| formula | case | theory | remark | energy of the saddle point relative to the starting site, without zero-point energy [eV] |
|---|---|---|---|---|
| F out-diffusion at the Al-terminated (110) face of γ-TiAl | indices of the four-atom cell, the most weakly bound atom of an adsorbed layer of 4.4 F atoms/nm² (3 per cell), with the others left on the surface, from its most stable site up to 2.15 Å deep to that on the surface | RPBE on rescaled rev-vdW-DF2 geometries | not checked against measurements; the saddle leads to a state with another adatom moved; not the effective barrier, as the route passes a lower minimum that would trap the atom | -0.03 |
| O migration toward the surface in the N-terminated ε-phase TaN(101̄1) slab | the most weakly bound atom of an adsorbed layer of 9.5 O atoms/nm² (8 per cell), with the others left on the surface, from its most stable site up to 2.15 Å deep to that on the surface | RPBE on rescaled rev-vdW-DF2 geometries | not checked against measurements; the layer reconstructs the surface, and other reconstructions may be lower; a whole plane shifted sideways, so it may depend on the slab's size; the highest saddle may be that of a move along the surface; the saddle leads to a state with a displaced host atom; not the effective barrier, as the route passes a lower minimum that would trap the atom | 1.53 |
| outward diffusion of Cl at the Al/Ru-terminated RuAl(110) surface | 1.3 Cl atoms/nm², from its most stable site 2.15 to 4.3 Å deep to that on the surface | RPBE on rescaled rev-vdW-DF2 geometries | not checked against measurements; metastable, as a structure with a displaced host atom lies lower; the saddle leads to a state with a displaced host atom; not the effective barrier, as the route passes a lower minimum that would trap the atom | 0.49 |
| B out-diffusion at the Al-terminated θ-CuAl₂(001) surface | 1.4 B atoms/nm², from its most stable site up to 2.15 Å deep to that on the surface | r2SCAN+rVV10 on rescaled rev-vdW-DF2 geometries | not checked against measurements; the highest saddle may be that of a move along the surface; not the effective barrier, as the route passes a lower minimum that would trap the atom | 0.56 |
| inward hopping of P at the Si termination of IrSi(011) | axes b < a < c, 1.3 P atoms/nm², from its most stable site up to 2.15 Å deep to that 2.15 to 4.3 Å deep | rev-vdW-DF2 | not checked against measurements; a host atom moved far off its site; metastable, as a structure with a displaced host atom lies over 1 eV lower; a whole plane shifted sideways, so it may depend on the slab's size; the saddle leads to a state with a displaced host atom; not the effective barrier, as the route passes a lower minimum that would trap the atom | 1.40 |
| inward diffusion of F at the Si-terminated C49-TiSi2(021) surface | axes a < c < b, the most weakly bound atom of an adsorbed layer of 9.8 F atoms/nm² (8 per cell), with the others left on the surface, from its most stable site up to 2.37 Å deep to that 2.37 to 4.73 Å deep | rev-vdW-DF2 | not checked against measurements; the real surface would probably be partly covered by its own adatoms; a host atom moved far off its site; metastable, as a structure with a displaced host atom lies lower; the saddle leads to a state with a displaced host atom; not the effective barrier, as the route passes a lower minimum that would trap the atom | 0.37 |